Computed values

Compound; System; Method; Isotropic ¹¹B hyperfine coupling constant [MHz]; b(¹¹B) (A∥ = a + 2b) [MHz]; ¹¹B quadrupolar coupling constant C_Q [MHz]; Atomic spin population (Voronoi partitioning) [electrons]
zinc blende BN; pair made of Si at the B position and Mg at the B position, charge +1, spin 1/2, about Cs symmetry, nucleus: B with 4 N at 1.53 to 1.56 Å, 1.53 Å from the atom with the most spin, mean of 2 alike; PBEsol on HSE06 geometries; -8.72; 0.92; 0.26; 0.002